compound	symmetry	method	net moment [μB per atom]
AgBiP2S6	P-1	r²SCAN+D4	0.00
KAgTe	P63/mmc, hexagonal	r²SCAN+rVV10	0.00